Crystal  Symmetry  Theory  Result
Th₆BCl₁₅  Im3̄m, No. 229  r2SCAN+rVV10  electrons per atom (filled shells, Cl 3p) 5.3; band centre from the Fermi level (filled shells, Cl 3p) -5.19 eV
ordered Hf₂In₀.₅Al₀.₅C  P6̄m2, No. 187  r²SCAN  electrons per atom (filled shells, Hf 5d) 2.9; band centre from the Fermi level (filled shells, Hf 5d) -2.71 eV; electrons per atom (filled shells, In 5s) 1.1; band centre from the Fermi level (filled shells, In 5s) -5.46 eV; electrons per atom (filled shells, In 5p) 2.3; band centre from the Fermi level (filled shells, In 5p) -2.63 eV
BiIn₃Se₆ (bismuth indium selenide)  P2₁/m, No. 11  r2SCAN+rVV10  electrons per atom (filled shells, Bi 6s) 1.9; band centre from the valence band top (filled shells, Bi 6s) -10.08 eV; electrons per atom (filled shells, Bi 6p) 2.3; electrons per atom (filled shells, In 5s) 1.0; band centre from the valence band top (filled shells, In 5s) -5.54 eV; electrons per atom (filled shells, In 5p) 1.6
RbScSnCl6  P312  r2SCAN+rVV10  electrons per atom (filled shells, Rb 4p) 6.0; band centre from the valence band top (filled shells, Rb 4p) -9.52 eV; electrons per atom (filled shells, Sc 3d) 1.5; electrons per atom (filled shells, Sn 5s) 2.0; band centre from the valence band top (filled shells, Sn 5s) -4.25 eV; electrons per atom (filled shells, Sn 5p) 1.3